{"compound": "simple hexagonal Sn", "lab value": "Sn (gray, Fd-3m): formation enthalpy -0.5 kcal/mol (298 K)", "method": "r2SCAN+rVV10", "energy of formation [eV/atom]": 0.08}
{"compound": "Bi2CrSbS6", "space_group": "P21/m", "method": "r2SCAN+rVV10", "energy of formation [eV/atom]": -0.56}
{"compound": "Ca2MgO3", "space_group": "P2/m", "method": "DFT-r2SCAN", "energy of formation [eV/atom]": -3.04}
{"compound": "NiIrCl5", "space_group": "Immm", "method": "r2SCAN+U+rVV10", "energy of formation [eV/atom]": -0.54}